At the r2SCAN ΔSCF on r2SCAN+rVV10 geometries level, a C atom (in a molecule with no bond to the surface; bonded to 3 F and C; one of 2 alike) of intact adsorbed hexafluoroacetylacetone (enol) on hydroxylated α-Al₂O₃ (0001) facet with bridge-bonded OH at a surface concentration of 15.3/nm² (surface coverage 0.73 nm⁻²) (remark: its lab check passed, but had no case like this; at best metastable, as a reacted form is lower; less sure, as electrons probably drifted into a level that the hole pulls down) shows an E_B(C 1s) (adsorbate-free surface E_vac = 0, calibrated to one experimental line) of 297.72 eV.